Calculated properties

| Compound | Case | Method | Remark | Binding energy (positive if bound) relative to interstitial H 4.9 Å into the GaN, Fermi level at the CBM of GaN [eV] |
|---|---|---|---|---|
| O on N's site with added H near the interface of Si3N4 on the polar faces of GaN | 1.4 Å into the GaN from interface 1, the Ga face, (0001), of GaN against Si3N4 | HSE06 | one site in one model; not checked against measurements | 1.76 |